ordered MgSe0.5S0.5 in P4/mmm, No. 123 by CHGNet 0.3.0 (machine-learned potential) → ΔE_mix vs. Fm-3m MgS and Fm-3m MgSe 10.40 meV atom⁻¹
ZrS3 (zirconium trisulphide) in P21/m, No. 11, at a (001) biaxial strain of +2% by B3LYP → calculated width of the largest electronic gap close to E_F 2.606 eV, calculated gap between the highest occupied and lowest unoccupied levels 2.606 eV [measured: unstrained ZrS3 (ZrSe3 type, P21/m): optical gap = 2.2 eV (optical absorption)]